Calculated properties

a-SiO2 with free OH groups (restructured, HCl uptake of 5.5 molecules nm⁻²), 1.45 nm² cell by RPBE//r2SCAN+rVV10 (remark: a rebuilt layer, which a real surface needn't reach; one patch of a glass that a learned potential made) => ΔE_vac vs. the unmodified surface (referenced to the potential deep in the slab) 0.33 eV
Si(111):Cl (one Cl atop each top-layer Si atom) at an added Cl coverage of 6.9 per nm², 1.15 nm² cell by RPBE//r2SCAN+rVV10 (remark: a rebuilt layer, which a real surface needn't reach; r2SCAN+rVV10 missed its lab check on level shifts) => ΔE_vac vs. the unmodified surface (referenced to the potential deep in the slab) 0.27 eV
hydroxylated rutile SnO2(110), with 4.7 terminal OH and 4.7 bridging OH per nm², after replacing 2.3 OH per nm² by Cl, 1.29 nm² cell by rev-vdW-DF2//r2SCAN+rVV10 (remark: sensitive to the slab's thickness) => ΔE_vac vs. the unmodified surface (referenced to the potential deep in the slab) 0.49 eV
initially clean bixbyite In2O3(111) after adsorption of 0.6 HBr/nm², 1.78 nm² cell by RPBE//r2SCAN+rVV10 => ΔE_vac vs. the unmodified surface (referenced to the potential deep in the slab) -0.01 eV